{"compound": "the aqueous conversion of [Fe(C6H9N3O2)(OH)(H2O)3]²⁺ (octahedral, sextet, ligand bound by 1 carboxyl O and 1 ring N, protonated at amine N and ring N) to [Fe(C6H10N3O2)(OH)2(H2O)3]²⁺ (octahedral, sextet, ligand bound by 1 carboxyl O, protonated at amine N and ring N ×2)", "system": "balanced by liquid water; ligand, in any protonation state: L-histidinate", "method": "r2SCAN-D4/SMD//B3LYP-D4 with no outer waters", "remark": "not checked against measurements", "ΔG⦵ at 25 °C [kJ/mol]": -4.3}
{"compound": "[AsO(C2H3O2)2(OH)2]- in aqueous media", "system": "trigonal bipyramidal, singlet, ligand bound by 2 carboxyl O; ligand, in any protonation state: acetate", "method": "ωB97M-V/SMD//B3LYP-D4 with no outer waters", "highest occupied orbital eigenvalue εH [eV]": -10.293, "energy of the lowest unoccupied molecular orbital (which may be diffuse) [eV]": 0.781, "continuum solvation energy [kJ/mol]": -265.1, "molecular dipole moment referenced to the center of mass [D]": 2.66}
{"compound": "otherwise adsorbate-free GaN(10-10) surface", "system": "reaction H* + H* → H2(g) (recombinative desorption) at two bonded surface atoms (Sc-H and N-H), surface cell area 1.32 nm²", "method": "ωB97M-V//r2SCAN+rVV10", "remark": "r2SCAN+rVV10 missed its lab check on barriers", "forward reaction barrier, Ea,fwd [eV]": 1.19, "reverse activation energy from the adsorbed products [eV]": 0.36, "effective energy barrier including the desorption step (largest climb from any state to any later state) [eV]": 1.19}
{"compound": "monoclinic HfO2", "space_group": "P21/c", "system": "Nb on Hf's site next to a vacancy of O, in its lowest form at each charge", "method": "HSE", "remark": "not checked against measurements", "Ω_rel for q = +1 with EF at the valence-band maximum [Å^3]": -3.9, "relaxation volume for q = +1, EF at the CBM [Å^3]": -3.9, "rate of change of the formation energy with equibiaxial tensile strain in (001), charge +1, Fermi level at the top of the valence band [meV/%]": 108, "strain sensitivity of the charged-state formation energy at the VBM, q = +1, uniaxial tensile stress along [100], signed per unit tensile strain [meV/%]": 56}
{"compound": "the product complex of the gas-phase protolysis HfH3(CH3O) + H2 → HfH4 + CH3OH", "system": "singlet", "method": "ωB97M-V//ωB97X-D3(BJ)", "remark": "not checked against measurements", "ΔH(298 K) relative to separated reactants [kJ/mol]": 131.9}
{"compound": "gaseous RuH2(CO)4", "system": "name: tetracarbonyldihydridoruthenium", "method": "binary-encounter-Bethe (BEB) theory on G0W0 levels//ωB97X-D3(BJ)", "remark": "not checked against measurements", "⟨σ_ion v⟩ for Maxwellian electrons at kT_e = 2 eV [m³/s]": 3.7e-16, "⟨σ_ion v⟩ for Maxwellian electrons at kT_e = 3 eV [m³/s]": 3e-15, "⟨σ_ion v⟩ for Maxwellian electrons at kT_e = 5 eV [m³/s]": 2e-14, "⟨σ_ion v⟩ for Maxwellian electrons at kT_e = 10 eV [m³/s]": 1.1e-13}
{"compound": "one Pb adatom on free-standing monolayer h-BN with a four-atom hole (one N and its three neighbours) whose 6 rim atoms each carry one H", "method": "r2SCAN+rVV10", "remark": "not checked against measurements; assumes that the spin changes freely", "trans-sheet penetration energy barrier measured from the as-landed position [eV]": 1.97}
{"compound": "In dangling bond with two As and two O back-bonds close to the interface between Al2O3 and the In-terminated InAs(001) surface", "system": "1.0 Å into the InAs from interface 1, the upper cation-terminated (001) face of InAs against Al2O3, total charge +1, reaction: In-H + H on an anion → bare In + H2", "method": "r²SCAN", "remark": "one path at one site in one model; may include a change elsewhere in the stack; the reactants have a lower arrangement; not checked against measurements", "forward energy barrier [eV]": 0.04, "EFS − EIS [eV]": -1.20}
{"compound": "clean anatase-TiO2(101) slab", "system": "O atom (bonded to O and 2 Ti of the surface) of adsorbed atomic O, adsorbed at a surface density of 0.86 × 10¹⁴ per cm²", "method": "PBEsol ΔSCF on r2SCAN+rVV10 geometries", "O 1s binding energy (referenced to the vacuum level of the adsorbate-free surface, calibrated to one measured line) [eV]": 538.20, "ΔBE(O 1s) vs. the substrate peak [eV]": 2.53}
{"compound": "2H-MoTe2 (P63/mmc) with Nb on 4.17% of the Mo sites (5.4×10²⁰ cm⁻³)", "system": "bulk layered crystal, periodic array of neutral dopants, at the undoped r2SCAN+rVV10 lattice, no spin-orbit coupling", "method": "LAK on r2SCAN+rVV10 geometries", "remark": "not checked against measurements; the sampled k-points may miss some valleys", "penetration of the Fermi level into the valence band [eV]": 0.106, "EC − EF [eV]": 1.023}
{"compound": "HfO2 (polar orthorhombic Pca2₁) doped with Ca on 6.25% of the cation sublattice and charge-balanced by vacancies on 3.12% of O sites", "system": "εxx = εyy = 0% referred to the polar phase's (001) plane, this phase's own lowest-energy orientation, one SQS realization, Hf30Ca2O62", "method": "HSE06 on r2SCAN+rVV10 geometries", "remark": "not checked against measurements", "ΔE vs. polar Pca21 film [meV per formula unit]": 0.0}
{"compound": "the aqueous cleavage of the Ge-O bond of GeH(GeH3)2-OH (a cluster model of germanium) by acid hydrolysis with H3O⁺", "system": "3 further explicit waters, etchant at 1 mol/L, associative path", "method": "LC-ωPBE-D3(BJ)/SMD//B3LYP-D4", "remark": "this method missed its lab check; no saddle was found, so a constrained structure stands in for it", "ΔG of TS1 for Ge-O bond formation at 25 °C with respect to the separate reactants [kJ/mol]": 23.3, "ΔG_TS2 relative to the free reactants (Ge-O breaking, T = 25 °C) [kJ/mol]": 27.1}
{"compound": "a single Si adatom on Al(100)", "method": "RPBE", "remark": "the same calculation in r2SCAN+rVV10 missed its lab check on barriers", "ΔE_hop, easy direction [eV]": 0.875}
{"compound": "non-crystalline In-Zn oxide of metal composition In:Zn = 5:1", "system": "O atom (bonded to 3 In; 3.78 Å from the defect) at interstitial H (charge -1; as a hydroxyl; nearest metals In at 2.6 Å, In at 2.8 Å, In at 2.8 Å, In at 2.8 Å and In at 2.8 Å)", "method": "r²SCAN", "remark": "such values missed their lab check; a learned potential made the glass; it may ionize in a larger cell; metals trap two of the electrons, and in HSE06 such forms are almost never as stable as charge +1; includes a lasting rearrangement of the glass", "¹⁷O C_Q [MHz]": 4.97, "asymmetry parameter of the nuclear quadrupole interaction": 0.17}
{"compound": "zinc-blende SiGe", "space_group": "F-43m", "system": "B on Ge's site next to Sb on Si's site, an ordered alloy, charge 0", "method": "r²SCAN", "remark": "such values missed their lab check; one k-point can split like atoms by about 0.3 eV", "initial-state Si 2p core-level binding-energy shift relative to the perfect crystal, averaged over 3 atoms 2.6 Å from the defect center [eV]": -0.05, "initial-state Ge 2p core-level binding-energy shift relative to the perfect crystal, averaged over 3 atoms 3.3 Å from the defect center [eV]": 0.29, "initial-state Ge 2p core-level binding-energy shift relative to the perfect crystal, averaged over 5 atoms 4.0 Å from the defect center [eV]": 0.00, "initial-state Ge 2p core-level binding-energy shift relative to the perfect crystal, averaged over 3 atoms 4.7 Å from the defect center [eV]": -0.09, "initial-state Si 2p core-level binding-energy shift relative to the perfect crystal, averaged over 3 atoms 5.2 Å from the defect center [eV]": 0.10, "initial-state Si 2p core-level binding-energy shift relative to the perfect crystal, averaged over 2 atoms 5.5 Å from the defect center [eV]": -0.09}
{"compound": "galena (PbS)", "space_group": "Fm-3m", "system": "Pd on Pb's site", "method": "r2SCAN+rVV10 with HSE06 band edges", "remark": "spin-orbit coupling matters here, and is left out; less sure for a partly filled d or f shell; this method missed its lab check", "charge-state transition level (-2/0) referenced to the VBM [eV]": 0.30, "charge-state transition level (-2/0) under the CBM [eV]": 0.51}
{"compound": "acid dissociation [Au(C2H4O2)(OH)(H2O)2]²⁺ ⇌ [Au(C2H3O2)(OH)(H2O)2]⁺ + H⁺ in water", "system": "ligand, in any protonation state: acetate", "method": "LC-ωPBE-D3(BJ)/SMD//B3LYP-D4 with no outer waters and a literature proton hydration energy", "remark": "the same calculation in ωB97M-V/SMD missed its lab check; the method's mean absolute error on like measurements is 4.1 log units", "pKa (25 °C)": -9.0}
{"compound": "gas-phase reaction SiH(CH3)3 + CH3CH2OH → Si(CH3)3(OCH2CH3) + H2", "method": "CCSD(T)//ωB97X-D3(BJ)", "remark": "the same calculation in ωB97M-V missed its lab check on activation energies", "enthalpy of activation at 298 K (singlet pathway, from separated reactants) [kJ/mol]": 143.6}
{"compound": "rock salt magnesium monoxide", "system": "nearest-neighbor V_O–Ti_Mg pair, charge 0, spin 1, about C4v symmetry, nucleus: Ti with 5 O at 2.14 to 2.27 Å, part of the defect and with the most spin", "method": "r2SCAN on HSE06 geometries", "remark": "transition-metal guests' couplings missed their lab check; much of the isotropic part may be the PAW potential's error; the orbital term is left out, and may be large; in a test radical the isotropic part was over 25% off the all-electron value", "A_iso(⁴⁷Ti) [MHz]": -1.29}
{"compound": "B_C defect near the polar-face SiO2/4H-SiC interface", "system": "4H-SiC(0001) Si-face/SiO2, interface no. 1, 3.8 Å on the semiconductor side", "method": "r²SCAN", "remark": "one site in one model; shallow levels aren't counted", "stable charge state q at EF = EV (4H-SiC) [e]": 0.00, "equilibrium charge state at EF = EC in 4H-SiC [e]": -1}
{"compound": "HI* → H* + I* on CO-precovered Ir(111) (7.8 CO/nm²)", "system": "1.03 nm² surface supercell", "method": "optB88-vdW//rev-vdW-DF2", "remark": "the same calculation in rev-vdW-DF2 missed its lab check on clean surfaces' barriers; the layer rearranges into a higher form than its reference, and a lower one may exist; the saddle is mainly another motion than the bond's breaking", "reverse activation barrier from the separately adsorbed products [eV]": 1.66}
{"compound": "non-crystalline In–Ga–Zn oxide with [In]:[Ga]:[Zn] = 5:1:6", "system": "hydroxyl's O at interstitial H (charge +1)", "method": "HSE06 ΔSCF on r2SCAN geometries", "remark": "a learned potential made the glass; without the cell's charged background, about 0.2 eV higher per unit of positive charge; some sites aren't minima in HSE06; some sites include a lasting rearrangement of the glass", "O 1s core-level shift (CLS) averaged over 30 sites and referenced to the mean O binding energy in the defect-free film [eV]": 1.59, "ΔBE(O 1s) relative to the O mean in the defect-free film (min of 30 sites) [eV]": 0.83, "O 1s core-level shift (CLS) from the mean O 1s BE of the defect-free film, maximum across 30 sites [eV]": 2.14, "mean O 1s binding-energy shift of the 11 sites coordinated by 2 In and 1 Zn, referenced to the mean for O in the defect-free film [eV]": 1.54, "mean O 1s core-level binding-energy shift over the 7 sites bonded to 3 In (relative to the O mean in the defect-free film) [eV]": 1.60, "mean O 1s binding-energy shift of the 8 sites coordinated by 1 In and 2 Zn, referenced to the mean for O in the defect-free film [eV]": 1.60}
{"compound": "beta-gallium sesquioxide", "system": "nearest-neighbor V_Ga–F_O pair, Ga site: 4-fold O coordination, mean distance 1.84 Å, O site: 3-fold Ga coordination, mean distance 1.91 Å, net moment 3 μB (q = +1) and 2 μB (q = 0), metastable geometry for q = 0", "method": "HSE", "remark": "the spin is unsure; the host also self-traps holes; such energies were too low in their lab check", "vertical photoionization energy for hole emission from charge state +1 [eV]": 2.43}
{"compound": "amorphous In-Ga-Zn oxide (In:Ga:Zn = 2:1:3)", "system": "Ga atom (bonded to 4 O at 1.78 to 1.92 Å), defect-free, quenched sample 7", "method": "r²SCAN", "remark": "such values missed their lab check; a learned potential made the glass", "quadrupole interaction constant C_Q of the ⁷¹Ga nucleus [MHz]": 18.6, "asymmetry parameter of the nuclear quadrupole interaction": 0.79}
{"compound": "ZrN", "space_group": "Fm-3m", "system": "dissolved Mg, rich limits set by the pure elements or spontaneous vacancies, ignoring other compounds", "method": "PBEsol on r2SCAN geometries", "remark": "the same calculation in r2SCAN missed its lab check", "Zr-rich equilibrium activation enthalpy of diffusion via V_Zr, with its most stable site as the zero of energy [eV]": 7.19, "equilibrium activation energy Q for diffusion via Zr vacancies in the N-rich limit, measured from its lowest-energy site [eV]": 4.22}
{"compound": "2H-aluminium nitride", "system": "Mn_Al center, M_tot = 4 μ_B at q = 0, M_tot = 5 μ_B at q = -1", "method": "HISS", "remark": "such values missed their lab check", "photoluminescence linewidth at 0 K for recombination of a conduction-band electron with the defect in charge state 0 [eV]": 0.66, "0 K emission peak width (FWHM) for capture of a VBM hole by the -1 charge state [eV]": 0.57}
{"compound": "the reaction Ti(C6H6)* → Ti* + C6H6* on N/Ti-terminated TiN(100)", "method": "optB88-vdW//rev-vdW-DF2", "remark": "the same calculation in rev-vdW-DF2 missed its lab check", "activation energy from the adsorbed reactant [eV]": 1.72}
{"compound": "GaSe", "space_group": "P63/mmc", "system": "cleavage on the (0001) plane, β-GaS-type structure, cut between atomic planes 3.31 Å apart, with Se outermost on both sides", "method": "r2SCAN+rVV10", "decohesion stress at 1.4 Å opening without atomic relaxation [GPa]": 0.83, "decohesion stress at 1.9 Å opening without atomic relaxation [GPa]": 0.56, "decohesion stress at 2.6 Å opening without atomic relaxation [GPa]": 0.30, "decohesion stress at 3.6 Å opening without atomic relaxation [GPa]": 0.14}
{"compound": "sapphire (aluminum(III) oxide)", "system": "nearest-neighbor H_i–Ca_Al pair, charge -1, spin 1/2, about C1 symmetry, nucleus: Al with 6 O at 1.84 to 1.98 Å and 1 H at 1.91 Å, 1.91 Å from the atom with the most spin", "method": "HSE", "remark": "this charge is never the stable one; the isotropic part lacks core polarization", "²⁷Al isotropic hyperfine coupling constant [MHz]": -29.0, "²⁷Al dipolar hyperfine coupling b (A∥ = a_iso + 2b) [MHz]": 3.25}
{"compound": "cubic elemental tantalum", "space_group": "Im-3m", "system": "He_i center, lowest-energy site, He coordinated by 4 Ta, relative to He gas", "method": "r²SCAN", "remark": "not checked against measurements", "heat of solution without zero-point correction [eV]": 3.38, "E_sol (with ZPE) [eV]": 3.48}
{"compound": "hexagonal vanadium disilicide", "space_group": "P6222", "system": "P_i diffusion, migration through the Si site with P kicking out its occupant, direction of minimum diffusivity, (001) in-plane", "method": "r2SCAN+rVV10 + harmonic transition-state theory on rescaled r2SCAN geometries and vibrations", "remark": "not checked against measurements; one saddle of the network is mostly a move of host atoms, with an assumed prefactor; a lower path may have been missed; most of the impurity would be trapped at vacancies, so a measured diffusivity would be lower", "log10 of the diffusion coefficient in m²/s at 100 °C": -26.0, "log10 of the diffusion coefficient in m²/s at 400 °C": -17.1, "log10 of the diffusion coefficient in m²/s at 800 °C": -13.0, "Arrhenius activation energy Ea of diffusion at 400 °C [eV]": 1.46, "log₁₀ of the diffusivity prefactor in m²/s at 400 °C": -6.1}
{"compound": "non-crystalline In-Ga oxide of metal composition In:Ga = 1:2", "system": "O atom (bonded to 3 In and 1 Ga; 3.28 Å from the defect) at interstitial H (charge +1; as a hydroxyl; nearest metals Ga at 2.3 Å, In at 2.6 Å, In at 2.6 Å, Ga at 2.7 Å and Ga at 2.7 Å)", "method": "HSE06 on r2SCAN geometries", "remark": "such values missed their lab check; a learned potential made the glass", "¹⁷O C_Q [MHz]": -2.52}